Relaxed structures from a DFT study of Zn on Si's site near the interface of amorphous SiO2 on amorphous InGaZnO4

They can include metastable forms and reference structures, such as a clean host or a free molecule. Learned potentials proposed many of the starting structures, and made any amorphous part.

A periodic cell (Ga20In20O150Si34Zn21), relaxed in r2SCAN:
245
Lattice="11 0 0 0 11 0 0 0 26.3236" pbc="T T T"
O 4.805 10.312 0.017
Si 9.334 10.095 0.108
O 7.643 9.975 0.191
O 6.757 1.901 0.418
O 9.78 0.563 0.461
O 1.578 7.488 0.518
Zn 8.874 2.171 0.633
O 4.68 3.748 0.561
Zn 0.465 5.793 0.613
O 2.2 2.526 0.74
Ga 6.309 0.168 0.751
O 2.167 10.455 0.824
In 5.425 5.799 0.913
O 9.555 6.041 0.985
O 6.648 7.482 1.147
O 10.027 9.035 1.154
In 8.638 7.588 1.889
Ga 0.953 8.713 1.918
Zn 3.023 3.893 2.002
In 1.937 1.014 2.214
O 9.067 3.254 2.21
O 1.083 4.742 2.214
O 6.078 10.774 2.51
O 4.344 5.404 2.681
O 2.766 8.454 2.846
Zn 4.662 9.367 2.762
Ga 10.718 3.617 2.89
O 10.996 7.474 3.087
O 0.77 10.238 3.143
O 6.026 2.834 3.182
O 0.466 2.006 3.324
O 3.546 10.933 3.36
O 3.159 2.543 3.462
Zn 7.887 2.494 3.501
O 8.185 8.548 3.673
Ga 5.594 4.509 3.798
Zn 3.705 6.985 3.77
O 7.057 5.62 3.93
Zn 0.824 5.91 3.946
Zn 7.445 10.293 3.881
In 5.071 1.202 4.046
Ga 2.277 9.84 4.166
O 8.579 0.836 4.251
O 5.179 8.206 4.32
O 10.405 4.513 4.537
In 10.663 0.624 4.68
In 9.985 8.185 4.783
O 2.46 6.122 4.948
Zn 6.879 7.395 4.904
Ga 2.589 2.207 5.194
O 6.213 10.882 5.31
O 1.761 0.566 5.419
In 8.442 4.924 5.403
O 4.812 4.573 5.465
O 7.319 3.149 5.601
O 2.667 9.011 5.719
O 10.534 9.857 5.775
O 4.279 1.866 5.943
O 8.627 6.949 5.851
Zn 5.102 9.302 6.03
O 0.223 7.003 6.079
O 10.113 1.859 6.343
O 1.909 3.558 6.305
Ga 3.211 4.99 6.307
In 7.936 1.228 6.391
Zn 10.901 3.646 6.392
Ga 1.919 7.527 6.529
Ga 5.683 3.52 6.771
O 6.272 7.955 7.041
O 9.476 4.775 7.321
In 2.041 10.485 7.274
O 3.067 6.409 7.454
Ga 10.025 6.634 7.489
O 6.173 1.848 7.649
O 4.278 10.145 7.596
O 8.165 10.538 7.586
Ga 4.554 0.967 7.702
O 6.623 4.905 7.722
Zn 10.042 9.845 7.659
O 4.04 3.913 7.902
Ga 7.555 8.848 8.013
O 1.59 8.615 8.171
O 2.779 1.261 8.25
O 9.26 8.124 8.289
Zn 10.373 1.649 8.378
Ga 2.416 3.051 8.414
O 8.515 2.214 8.526
Zn 5.726 6.618 8.453
O 0.35 10.996 8.477
O 0.57 3.254 8.711
Ga 7.969 4.017 8.682
O 0.405 6.166 8.739
In 2.327 6.967 9.406
Ga 6.884 1.432 9.476
Ga 10.783 4.694 9.608
O 4.381 7.646 9.556
O 5.077 0.705 9.696
O 6.883 9.067 9.733
In 4.799 9.618 9.782
Zn 4.871 4.102 9.858
O 6.645 3.271 9.996
O 8.959 4.947 9.957
Zn 0.867 9.617 9.953
O 3.144 3.048 10.216
O 6.297 6.103 10.475
O 3.52 5.561 10.586
O 2.843 10.094 10.71
O 10.253 10.3 10.833
In 3.046 1.117 10.858
O 7.641 0.65 10.991
O 1.378 8.022 11.054
O 0.575 4.966 11.249
In 8.317 9.571 11.159
Ga 7.931 5.829 11.296
O 9.722 2.515 11.387
Ga 4.791 6.729 11.384
Zn 2.394 4.266 11.505
Ga 10.512 0.886 11.78
O 8.954 7.309 11.753
O 1.212 1.626 11.897
In 7.723 2.656 11.917
O 4.764 8.474 12.169
In 0.176 6.891 12.294
O 5.695 2.528 12.453
Zn 10.692 3.758 12.534
O 7.59 4.652 12.668
In 2.643 9.011 12.695
O 3.557 1.012 12.915
O 4.586 5.704 13.11
O 7.508 9.25 13.169
O 9.785 0.009 13.331
O 2.211 6.891 13.325
O 2.434 4.169 13.422
Si 5.004 1.476 13.515
O 5.903 0.113 13.646
O 10.432 5.428 13.58
O 10.542 8.425 13.648
Zn 8.655 7.814 13.729
Ga 5.644 9.202 13.719
O 1.314 10.351 13.713
Zn 7.844 0.17 13.916
Si 3.096 5.627 13.859
In 1.918 1.962 13.968
In 5.874 4.118 14.011
O 8.171 2.104 14.079
O 10.834 2.59 14.08
Si 10.802 9.95 14.097
O 3.877 9.392 14.491
O 4.772 2.394 14.787
Si 9.47 2.575 14.963
Si 9.95 5.466 15.113
O 6.054 7.782 15.073
O 8.911 6.715 15.282
O 9.193 4.086 15.492
O 3.328 5.654 15.455
O 10.285 10.078 15.653
O 6.184 4.75 15.851
Zn 7.238 6.154 15.864
O 1.968 2.163 15.97
O 0.197 5.643 16.109
Si 3.845 9.823 16.059
O 9.699 1.603 16.237
O 5.257 10.589 16.308
O 7.819 10.851 16.369
O 6.415 7.979 16.523
O 2.555 10.675 16.454
Si 9.441 0.059 16.621
Si 3.6 5.189 16.973
Si 2.344 1.148 17.136
O 4.196 3.737 17.14
O 3.884 8.554 17.061
Si 6.431 0.252 17.181
O 6.21 1.842 17.299
Si 5.126 7.705 17.612
Si 0.602 5.532 17.653
O 4.617 6.204 17.747
O 2.168 5.176 17.756
Si 4.876 2.543 17.925
O 3.7 1.426 18.006
O 1.153 1.063 18.227
O 9.842 10.787 18.154
O 0.396 6.996 18.33
O 10.643 4.487 18.458
O 6.481 10.677 18.697
Si 10.823 0.736 19.049
O 5.845 8.182 18.992
O 9.96 2.073 19.352
O 5.33 3.063 19.403
O 2.54 8.028 19.577
Si 1.071 7.351 19.74
Si 10.343 3.579 19.766
Si 5.879 9.637 19.77
O 4.323 9.895 20.154
O 0.224 0.015 20.43
O 3.129 4.04 20.451
O 0.132 8.392 20.538
O 1.259 5.998 20.595
O 0.672 3.464 20.674
Si 4.712 3.848 20.654
O 9.158 4.193 20.717
O 5.298 5.356 20.823
Si 3.319 8.797 20.776
Si 1.759 4.556 21.101
O 6.677 9.73 21.168
Si 0.609 9.734 21.318
O 2.201 9.599 21.628
O 4.101 7.667 21.654
O 4.985 3.021 22.018
Si 5.04 6.402 22.03
Si 8.85 3.982 22.294
O 6.507 6.942 22.403
O 7.569 3.034 22.517
O 1.911 4.697 22.7
O 10.873 9.827 22.734
Si 6.764 10.341 22.697
O 6.099 0.818 22.788
O 8.934 8.028 22.848
Si 6.136 2.414 22.97
O 10.182 3.429 23.021
O 8.354 10.585 22.969
O 8.552 5.407 23.077
Si 7.866 6.892 23.235
O 4.369 5.578 23.282
Si 9.453 9.484 23.384
O 6.138 9.354 23.791
Si 2.929 5.072 23.882
O 5.81 2.835 24.507
Si 10.602 3.442 24.594
O 2.378 6.372 24.697
O 0.779 2.362 24.832
O 3.003 3.723 24.794
O 7.582 6.951 24.84
O 9.678 9.478 24.973
O 3.032 0.945 25.13
O 2.858 9.102 25.078
O 10.936 4.935 25.185
O 9.172 3.166 25.347
Si 2.288 2.39 25.444
In 8.73 5.275 25.617
In 6.192 8.482 25.63
Si 2.772 7.585 25.701
Si 3.194 10.493 25.895
Si 5.978 3.204 26.076
O 4.327 7.28 26.168
O 6.897 4.555 26.273

A periodic cell (Ga20In20O150Si34Zn21, charge +2), relaxed in r2SCAN:
245
Lattice="11 0 0 0 11 0 0 0 26.3236" pbc="T T T"
O 6.887 4.556 0.05
Si 9.312 10.1 0.09
O 4.727 10.303 0.124
O 7.619 9.982 0.166
O 9.753 0.572 0.44
O 6.724 1.911 0.448
O 1.548 7.503 0.527
Zn 8.846 2.176 0.61
O 4.638 3.778 0.604
Zn 0.455 5.816 0.555
Ga 6.284 0.17 0.733
O 2.162 2.532 0.744
O 2.068 10.431 0.844
In 5.401 5.829 0.924
O 9.549 6.059 0.984
O 6.62 7.515 1.165
O 10.002 9.076 1.179
In 8.62 7.602 1.878
Ga 0.93 8.777 1.871
Zn 3.029 3.904 1.975
In 1.931 1.041 2.208
O 9.087 3.281 2.173
O 1.1 4.781 2.18
O 6.087 10.818 2.511
O 4.331 5.451 2.702
Zn 4.659 9.404 2.669
Ga 10.734 3.66 2.848
O 2.761 8.487 2.821
O 0.001 7.538 3.089
O 6.025 2.891 3.18
O 0.744 10.259 3.197
O 0.482 2.059 3.324
O 3.545 10.967 3.341
O 3.173 2.567 3.459
Zn 7.884 2.57 3.46
Zn 3.709 7.033 3.747
O 8.174 8.573 3.661
Ga 5.593 4.564 3.79
Zn 0.859 5.97 3.846
Zn 7.488 10.343 3.82
O 7.053 5.682 3.928
In 5.077 1.242 4.018
Ga 2.3 9.846 4.126
O 8.581 0.915 4.2
O 5.168 8.277 4.282
O 10.417 4.593 4.485
In 10.669 0.65 4.636
In 9.991 8.257 4.767
Zn 6.884 7.46 4.864
O 2.441 6.19 4.957
Ga 2.587 2.223 5.182
O 6.285 10.94 5.29
O 1.734 0.594 5.441
In 8.457 4.979 5.367
O 4.818 4.606 5.464
O 7.357 3.199 5.575
O 2.655 9.074 5.715
O 10.121 10.003 5.791
O 4.274 1.868 5.941
O 8.659 6.989 5.863
Zn 5.123 9.39 5.951
O 0.238 7.172 6.122
In 7.966 1.236 6.32
O 10.157 1.931 6.28
O 1.916 3.596 6.269
Zn 10.931 3.731 6.273
Ga 3.2 4.993 6.27
Ga 1.98 7.551 6.482
Ga 5.708 3.537 6.739
O 6.269 8.018 6.948
O 9.521 4.816 7.295
In 2.109 10.546 7.274
O 3.191 6.459 7.409
Ga 9.997 6.718 7.455
O 6.224 1.884 7.578
O 4.312 10.174 7.553
Ga 4.618 0.993 7.714
O 6.615 4.938 7.698
Zn 9.954 9.962 7.714
O 4.075 3.962 7.922
O 7.958 10.705 7.88
Ga 7.488 8.863 8.039
Zn 5.423 6.577 8.073
O 1.678 8.678 8.204
O 2.854 1.294 8.333
Zn 10.512 1.753 8.263
O 9.225 8.221 8.287
O 0.371 0.039 8.428
O 8.647 2.24 8.414
Ga 2.521 3.094 8.514
Ga 8.014 4.018 8.591
O 0.381 6.241 8.725
O 0.68 3.303 8.772
Ga 7.114 1.225 9.275
In 2.298 6.998 9.37
O 4.436 7.588 9.473
Ga 10.793 4.741 9.57
O 5.223 0.644 9.65
In 4.808 9.582 9.74
O 6.867 8.921 9.786
O 6.812 3.121 9.884
Zn 5.079 4.034 9.925
O 8.958 4.956 9.906
Zn 0.976 9.647 9.922
O 3.31 3.094 10.306
O 3.301 5.681 10.632
O 6.145 5.763 10.62
O 2.899 10.128 10.723
O 10.338 10.251 10.769
O 7.795 0.561 10.917
In 3.206 1.138 10.912
In 8.426 9.454 11.048
O 1.394 8.051 11.09
Ga 7.898 5.794 11.223
O 0.529 4.967 11.256
Ga 4.715 6.709 11.282
O 9.795 2.48 11.351
Zn 2.375 4.27 11.534
Ga 10.578 0.843 11.7
O 8.897 7.289 11.684
In 7.766 2.585 11.769
O 1.282 1.545 11.881
O 4.729 8.488 12.019
O 5.709 2.599 12.258
In 0.183 6.88 12.292
Zn 10.626 3.777 12.521
O 7.741 4.584 12.623
In 2.67 8.916 12.714
O 3.635 1.204 13.024
O 4.432 5.642 13.054
O 7.569 9.333 13.104
O 9.909 0.021 13.29
O 2.14 6.866 13.439
Ga 5.696 9.277 13.44
O 5.949 0.203 13.495
Si 5.141 1.632 13.469
O 2.325 4.135 13.473
O 10.361 5.438 13.566
O 10.422 8.395 13.596
In 5.967 4.34 13.716
Zn 8.555 7.732 13.666
O 1.376 10.186 13.749
Zn 7.923 0.179 13.754
In 1.845 1.933 13.93
Si 3.012 5.569 13.93
O 6.531 7.23 13.899
O 8.207 2.063 13.98
O 10.835 2.68 14.113
Si 10.824 9.89 14.076
O 4.157 9.2 14.516
O 5.249 2.664 14.709
O 6.222 6.289 14.842
Si 9.437 2.55 14.936
Si 9.898 5.405 15.099
O 8.887 6.684 15.281
O 9.038 4.063 15.446
O 3.363 5.563 15.515
O 10.316 10.044 15.62
O 2.225 1.713 15.861
O 0.127 5.534 16.104
Si 4.246 9.609 16.115
O 9.705 1.573 16.189
O 5.42 10.72 16.185
Zn 7.504 6.429 16.415
O 7.903 10.766 16.484
Si 9.51 0.024 16.625
O 2.917 10.28 16.732
O 4.818 8.333 16.916
Si 2.565 0.847 17.148
O 4.545 3.855 17.106
Si 3.471 5.056 17.066
Si 6.519 0.226 17.248
O 6.369 1.829 17.423
O 2.006 4.625 17.617
Si 0.578 5.387 17.643
O 6.536 6.416 17.848
O 3.84 1.455 17.963
Si 5.011 2.566 17.969
O 3.967 6.226 18.075
Si 5.2 7.28 18.097
O 9.973 10.747 18.128
O 1.332 0.861 18.191
O 0.701 6.902 18.215
O 10.473 4.568 18.498
O 6.384 10.505 18.692
Si 10.968 0.685 19.014
O 10.132 2.054 19.229
O 5.578 8.106 19.444
O 5.366 3.082 19.463
O 2.614 8.192 19.577
Si 1.219 7.368 19.67
Si 10.294 3.56 19.763
Si 5.787 9.655 19.933
O 0.167 8.35 20.42
O 4.282 10.057 20.394
O 0.268 10.999 20.427
O 3.088 3.889 20.455
O 1.465 6.034 20.534
O 0.604 3.568 20.686
Si 4.674 3.838 20.7
O 9.047 4.034 20.7
O 5.143 5.389 20.842
Si 3.297 8.872 20.894
Si 1.779 4.561 21.094
Si 0.559 9.677 21.293
O 6.689 9.83 21.252
O 2.112 9.559 21.74
O 4.009 7.701 21.776
O 4.968 3.047 22.073
Si 4.961 6.428 22.073
Si 8.798 3.931 22.298
O 6.448 6.94 22.396
O 7.538 2.983 22.594
O 1.909 4.715 22.693
O 10.741 9.784 22.656
Si 6.695 10.371 22.801
O 6.009 0.831 22.929
O 8.844 8.021 22.865
Si 6.088 2.428 23.047
O 10.153 3.418 23.012
O 8.505 5.385 23.026
O 8.271 10.594 23.145
Si 7.805 6.854 23.222
O 4.349 5.585 23.345
Si 9.382 9.461 23.411
O 6.014 9.347 23.831
Si 2.903 5.066 23.902
O 5.76 2.9 24.567
Si 10.563 3.437 24.582
O 2.333 6.348 24.738
O 0.731 2.354 24.844
O 2.962 3.706 24.803
O 7.519 6.896 24.834
O 9.7 9.429 24.991
O 2.822 9.099 25.095
O 2.982 0.927 25.168
O 10.89 4.934 25.172
O 9.126 3.174 25.336
Si 2.242 2.381 25.446
In 8.695 5.271 25.63
In 6.162 8.459 25.631
Si 2.741 7.581 25.707
Si 3.134 10.477 25.926
Si 5.946 3.227 26.134
O 4.296 7.285 26.183

A periodic cell (Ga20In20O150Si34Zn21, charge +2), relaxed in r2SCAN:
245
Lattice="11 0 0 0 11 0 0 0 26.3236" pbc="T T T"
O 6.865 4.551 0.021
Si 9.302 10.094 0.082
O 4.718 10.296 0.127
O 7.609 9.973 0.156
O 9.738 0.564 0.456
O 6.72 1.908 0.46
O 1.536 7.499 0.522
Zn 8.838 2.171 0.628
O 4.63 3.766 0.611
Zn 0.439 5.814 0.555
Ga 6.28 0.164 0.73
O 2.153 2.522 0.746
O 2.058 10.421 0.843
In 5.388 5.821 0.914
O 9.53 6.058 0.978
O 6.588 7.521 1.174
O 9.992 9.064 1.165
In 8.595 7.602 1.866
Ga 0.928 8.773 1.866
Zn 3.025 3.898 1.973
In 1.933 1.033 2.208
O 9.084 3.289 2.18
O 1.103 4.782 2.175
O 6.089 10.813 2.508
O 4.33 5.449 2.702
Zn 4.665 9.395 2.663
Ga 10.739 3.661 2.843
O 2.767 8.48 2.819
O 0.01 7.535 3.085
O 6.025 2.893 3.182
O 0.746 10.251 3.198
O 0.478 2.054 3.311
O 3.549 10.961 3.333
O 3.171 2.561 3.455
Zn 7.885 2.579 3.47
O 8.178 8.578 3.653
Ga 5.598 4.569 3.786
Zn 0.877 5.973 3.842
Zn 3.717 7.03 3.75
Zn 7.494 10.346 3.816
O 7.059 5.689 3.919
In 5.076 1.241 4.013
Ga 2.308 9.838 4.123
O 8.584 0.92 4.195
O 5.173 8.277 4.282
O 10.43 4.603 4.475
In 10.676 0.649 4.63
In 10.001 8.261 4.757
Zn 6.892 7.466 4.864
O 2.45 6.195 4.969
Ga 2.591 2.223 5.182
O 6.291 10.943 5.283
O 1.74 0.592 5.436
In 8.472 4.991 5.352
O 4.828 4.61 5.462
O 7.375 3.21 5.568
O 2.67 9.078 5.717
O 10.105 10.009 5.782
O 4.275 1.862 5.935
O 8.671 6.997 5.853
Zn 5.128 9.396 5.947
O 0.252 7.196 6.128
In 7.982 1.244 6.311
O 10.175 1.939 6.264
O 1.923 3.603 6.258
Zn 10.944 3.74 6.259
Ga 3.212 4.994 6.278
Ga 1.997 7.557 6.494
Ga 5.724 3.552 6.739
O 6.277 8.022 6.936
O 9.539 4.826 7.275
In 2.129 10.553 7.274
O 3.222 6.47 7.417
Ga 10.017 6.721 7.457
O 6.233 1.892 7.562
O 4.329 10.181 7.555
Ga 4.628 1.003 7.71
O 6.627 4.952 7.695
Zn 9.965 9.965 7.708
O 4.08 3.973 7.913
O 7.962 10.71 7.872
Ga 7.497 8.865 8.031
Zn 5.406 6.592 8.051
Zn 10.533 1.763 8.248
O 1.707 8.686 8.217
O 2.868 1.303 8.337
O 9.236 8.225 8.278
O 0.384 0.045 8.41
O 8.663 2.243 8.386
Ga 2.539 3.102 8.524
Ga 8.036 4.021 8.566
O 0.414 6.242 8.724
O 0.7 3.308 8.776
Ga 7.133 1.224 9.246
In 2.325 7.009 9.392
O 4.461 7.598 9.492
O 5.237 0.66 9.644
Ga 10.822 4.747 9.579
O 6.88 8.923 9.775
In 4.829 9.597 9.757
O 6.839 3.127 9.861
O 8.982 4.97 9.87
Zn 1.001 9.659 9.926
Zn 5.113 4.037 9.958
O 3.335 3.123 10.312
O 3.315 5.723 10.703
O 6.148 5.747 10.668
O 2.928 10.156 10.741
O 10.355 10.275 10.739
O 7.801 0.561 10.887
In 3.249 1.165 10.935
In 8.435 9.474 11.041
O 1.429 8.077 11.106
Ga 7.929 5.795 11.186
O 9.821 2.502 11.313
O 0.544 4.976 11.271
Ga 4.744 6.75 11.309
Zn 2.39 4.28 11.556
O 8.932 7.292 11.628
Ga 10.607 0.87 11.668
In 7.788 2.558 11.734
O 1.309 1.573 11.874
O 4.755 8.497 12.071
O 5.727 2.599 12.236
In 0.254 6.881 12.32
Zn 10.588 3.81 12.527
O 7.814 4.56 12.574
In 2.682 8.968 12.738
O 3.653 1.256 13.051
O 7.567 9.322 13.061
O 9.901 0.048 13.24
O 4.491 5.673 13.153
O 5.955 0.228 13.55
Si 5.167 1.671 13.486
O 2.355 4.161 13.49
O 2.176 6.882 13.465
Ga 5.687 9.306 13.522
In 6.042 4.354 13.649
O 10.335 5.481 13.574
Zn 8.6 7.714 13.565
O 10.45 8.43 13.551
Zn 7.931 0.163 13.718
O 1.357 10.259 13.746
O 6.712 6.773 13.792
In 1.833 1.95 13.932
O 8.197 2.061 13.931
Si 3.035 5.584 13.982
Si 10.808 9.931 14.048
O 10.812 2.703 14.109
O 4.028 9.326 14.495
O 5.309 2.733 14.701
O 6.204 7.676 14.686
Si 9.398 2.576 14.907
Si 9.838 5.437 15.103
O 8.9 6.775 15.271
O 8.964 4.091 15.383
O 3.342 5.584 15.572
O 10.253 10.079 15.578
O 2.232 1.88 15.871
O 0.055 5.516 16.124
Si 4.074 9.668 16.11
O 9.634 1.602 16.172
O 5.349 10.662 16.226
Zn 7.467 6.858 16.344
O 7.847 10.761 16.474
Si 9.452 0.049 16.6
O 2.764 10.406 16.683
O 4.458 8.357 16.95
Si 2.487 0.965 17.146
O 4.489 3.839 17.142
Si 3.41 5.03 17.111
Si 6.463 0.201 17.254
O 6.306 1.802 17.423
O 6.287 6.444 17.528
O 1.933 4.575 17.615
Si 0.517 5.353 17.657
O 3.779 1.463 18.005
Si 4.969 2.556 17.994
Si 5.026 7.292 18.038
O 9.935 10.767 18.096
O 1.228 1.017 18.155
O 3.845 6.186 18.164
O 0.652 6.867 18.229
O 10.412 4.538 18.514
O 6.369 10.487 18.702
Si 10.905 0.713 19.003
O 10.021 2.037 19.299
O 5.547 8.078 19.37
O 5.351 3.059 19.487
O 2.567 8.175 19.582
Si 1.178 7.342 19.677
Si 10.236 3.551 19.792
Si 5.749 9.609 19.912
O 0.125 8.329 20.422
O 4.249 10.026 20.378
O 0.28 10.974 20.371
O 3.062 3.88 20.457
O 1.423 6.016 20.553
O 0.57 3.546 20.685
Si 4.647 3.824 20.71
O 9.011 4.064 20.738
O 5.131 5.37 20.851
Si 3.262 8.852 20.892
Si 1.746 4.54 21.097
O 6.644 9.767 21.243
Si 0.531 9.667 21.27
O 2.078 9.536 21.744
O 3.994 7.685 21.763
O 4.93 3.039 22.09
Si 4.942 6.414 22.073
Si 8.765 3.923 22.331
O 6.431 6.921 22.406
O 7.506 2.969 22.614
O 10.693 9.81 22.618
O 1.883 4.687 22.697
Si 6.649 10.34 22.781
O 5.972 0.807 22.891
O 8.833 8.004 22.874
Si 6.053 2.401 23.047
O 10.126 3.402 23.027
O 8.475 5.368 23.087
O 8.221 10.57 23.133
Si 7.781 6.851 23.243
O 4.324 5.577 23.346
Si 9.354 9.46 23.396
O 5.965 9.334 23.826
Si 2.879 5.056 23.9
O 5.728 2.848 24.576
Si 10.552 3.422 24.593
O 2.307 6.343 24.728
O 0.721 2.34 24.847
O 2.947 3.703 24.811
O 7.499 6.911 24.853
O 9.696 9.45 24.974
O 2.812 9.092 25.092
O 2.973 0.919 25.169
O 10.88 4.921 25.178
Si 2.232 2.372 25.448
O 9.118 3.161 25.353
In 8.682 5.264 25.621
In 6.132 8.459 25.631
Si 2.725 7.572 25.698
Si 3.124 10.469 25.925
Si 5.931 3.211 26.133
O 4.277 7.27 26.172

A periodic cell (Ga20In20O150Si34Zn21, charge +2), relaxed in r2SCAN:
245
Lattice="11 0 0 0 11 0 0 0 26.3236" pbc="T T T"
Si 9.338 10.106 0.111
O 4.781 10.287 0.074
O 7.647 9.971 0.189
O 6.75 1.898 0.416
O 9.771 0.562 0.539
O 1.583 7.473 0.521
Zn 8.86 2.175 0.635
O 4.678 3.747 0.573
Zn 0.466 5.791 0.605
Ga 6.308 0.163 0.744
O 2.197 2.509 0.75
O 2.127 10.416 0.834
In 5.424 5.799 0.903
O 9.552 6.029 1
O 10.034 9.028 1.143
O 6.618 7.502 1.17
In 8.619 7.596 1.856
Ga 0.961 8.734 1.879
Zn 3.046 3.877 1.983
In 1.932 1.004 2.212
O 9.083 3.247 2.224
O 1.097 4.737 2.214
O 6.09 10.788 2.515
O 4.352 5.41 2.686
Zn 4.674 9.368 2.717
O 2.796 8.451 2.835
Ga 10.735 3.618 2.892
O 0.038 7.49 3.085
O 6.041 2.843 3.196
O 0.773 10.234 3.162
O 0.493 2.019 3.357
O 3.549 10.931 3.359
O 3.18 2.542 3.466
Zn 7.895 2.503 3.505
O 8.198 8.553 3.66
Ga 5.599 4.519 3.795
Zn 3.726 6.986 3.761
O 7.065 5.627 3.938
Zn 0.862 5.916 3.895
Zn 7.463 10.299 3.858
In 5.069 1.208 4.029
Ga 2.296 9.811 4.144
O 8.586 0.846 4.264
O 5.193 8.225 4.326
O 10.424 4.522 4.545
In 10.678 0.615 4.672
In 10.003 8.185 4.759
Zn 6.896 7.406 4.876
O 2.466 6.143 4.962
Ga 2.588 2.207 5.185
O 6.245 10.896 5.307
O 1.755 0.573 5.441
In 8.459 4.935 5.393
O 4.82 4.577 5.468
O 7.342 3.158 5.616
O 2.649 9.017 5.727
O 10.456 9.873 5.781
O 4.279 1.858 5.944
O 8.633 6.961 5.853
Zn 5.128 9.31 6.016
O 0.218 7.035 6.101
O 1.92 3.555 6.322
Ga 3.22 4.988 6.307
In 7.929 1.216 6.378
O 10.123 1.854 6.359
Zn 10.908 3.659 6.37
Ga 1.931 7.508 6.499
Ga 5.7 3.526 6.761
O 6.279 7.97 7.054
O 9.485 4.785 7.335
In 2.055 10.489 7.266
O 3.067 6.41 7.46
Ga 10.014 6.657 7.489
O 6.184 1.855 7.641
O 4.297 10.148 7.576
Ga 4.564 0.974 7.686
O 6.62 4.907 7.736
Zn 10.002 9.871 7.652
O 8.118 10.586 7.686
O 4.053 3.915 7.909
Ga 7.546 8.858 8.046
O 1.606 8.642 8.204
O 2.79 1.25 8.282
O 9.257 8.147 8.306
Zn 10.384 1.665 8.367
Ga 2.427 3.052 8.406
Zn 5.71 6.608 8.422
O 8.538 2.225 8.53
O 0.339 10.996 8.488
O 0.582 3.252 8.729
Ga 7.979 4.023 8.672
O 0.393 6.189 8.757
Ga 6.919 1.401 9.435
In 2.322 6.964 9.401
Ga 10.775 4.7 9.591
O 4.385 7.634 9.552
O 5.105 0.688 9.688
Zn 4.895 4.097 9.848
O 6.872 9.026 9.774
In 4.796 9.611 9.752
Zn 0.845 9.586 9.911
O 6.668 3.236 9.996
O 8.954 4.934 9.974
O 3.165 3.051 10.219
O 6.264 6.043 10.478
O 3.482 5.576 10.606
O 2.848 10.084 10.704
In 3.059 1.108 10.827
O 10.256 10.274 10.821
O 7.663 0.623 10.98
O 1.346 8.036 11.051
In 8.319 9.518 11.184
O 0.541 4.954 11.26
Ga 7.91 5.818 11.284
O 9.732 2.488 11.387
Ga 4.777 6.733 11.361
Zn 2.366 4.253 11.482
Ga 10.523 0.855 11.781
O 8.923 7.302 11.759
O 1.216 1.6 11.876
In 7.73 2.632 11.895
O 4.743 8.447 12.185
In 0.167 6.881 12.3
O 5.695 2.502 12.416
Zn 10.649 3.769 12.536
O 7.58 4.631 12.665
In 2.635 9.019 12.684
O 3.55 1.015 12.914
O 4.595 5.683 13.124
O 7.484 9.216 13.213
O 2.209 6.882 13.298
O 9.763 10.965 13.309
O 2.42 4.163 13.404
Si 5.007 1.457 13.486
O 5.893 0.097 13.638
O 10.396 5.424 13.592
Zn 8.634 7.775 13.745
O 10.518 8.387 13.664
Ga 5.616 9.181 13.72
O 1.288 10.332 13.701
Si 3.082 5.615 13.839
In 1.889 1.955 13.929
In 5.872 4.133 13.937
Zn 7.832 0.134 13.953
O 10.801 2.569 14.045
O 8.15 2.073 14.058
Si 10.783 9.918 14.097
O 3.863 9.414 14.495
O 4.825 2.436 14.737
Si 9.444 2.54 14.948
Si 9.905 5.438 15.129
O 5.936 7.718 15.099
O 8.814 6.65 15.284
O 3.34 5.661 15.432
O 9.174 4.043 15.491
O 10.268 10.047 15.647
O 6.541 4.554 15.812
O 2.021 2.27 15.915
Zn 7.135 6.224 16.014
O 0.149 5.636 16.121
Si 3.83 9.878 16.056
O 9.704 1.57 16.208
O 5.26 10.608 16.309
O 2.569 10.782 16.419
O 7.819 10.831 16.377
O 6.34 7.958 16.542
Si 9.445 0.035 16.627
O 4.409 3.829 16.994
Si 3.565 5.183 16.951
Si 2.341 1.252 17.105
O 3.826 8.623 17.081
Si 6.439 0.249 17.197
O 6.235 1.843 17.3
O 2.147 5.021 17.707
Si 0.593 5.495 17.658
O 4.552 6.235 17.718
Si 5.032 7.751 17.659
Si 4.93 2.608 17.901
O 3.681 1.581 17.975
O 1.124 1.162 18.156
O 9.867 10.789 18.151
O 0.508 6.978 18.306
O 10.611 4.496 18.476
O 6.471 10.674 18.708
Si 10.839 0.766 19.032
O 5.794 8.199 19.012
O 9.944 2.076 19.359
O 5.351 3.163 19.363
O 2.598 8.008 19.617
Si 1.118 7.346 19.747
Si 10.327 3.58 19.788
Si 5.865 9.657 19.804
O 4.315 9.925 20.192
O 0.306 0.03 20.377
O 3.129 4.038 20.428
O 0.16 8.403 20.497
Si 4.713 3.888 20.65
O 1.265 5.989 20.601
O 0.67 3.459 20.671
O 9.151 4.2 20.74
O 5.271 5.403 20.831
Si 3.334 8.809 20.83
Si 1.764 4.543 21.103
O 6.679 9.732 21.186
Si 0.618 9.747 21.294
O 4.125 7.704 21.723
O 2.195 9.594 21.659
O 5.001 3.037 21.99
Si 5.044 6.418 22.072
Si 8.852 3.987 22.32
O 6.52 6.935 22.44
O 7.568 3.046 22.543
O 1.928 4.67 22.699
O 10.839 9.868 22.681
Si 6.745 10.354 22.716
O 6.078 0.829 22.783
O 8.939 8.045 22.875
Si 6.129 2.425 22.968
O 10.187 3.421 23.031
O 8.33 10.602 22.998
O 8.571 5.412 23.116
O 4.375 5.569 23.307
Si 7.882 6.901 23.266
Si 9.45 9.514 23.383
O 6.105 9.373 23.808
Si 2.933 5.051 23.891
O 5.786 2.841 24.505
Si 10.604 3.422 24.603
O 2.365 6.347 24.701
O 0.773 2.336 24.846
O 2.999 3.701 24.806
O 7.598 6.966 24.872
O 9.718 9.54 24.968
O 2.853 9.085 25.082
O 3.025 0.919 25.158
O 10.935 4.914 25.202
O 9.169 3.15 25.354
Si 2.284 2.369 25.451
In 8.734 5.263 25.618
In 6.176 8.478 25.628
Si 2.769 7.564 25.693
Si 3.176 10.465 25.912
Si 5.97 3.202 26.072
O 4.326 7.263 26.155
O 6.895 4.551 26.274
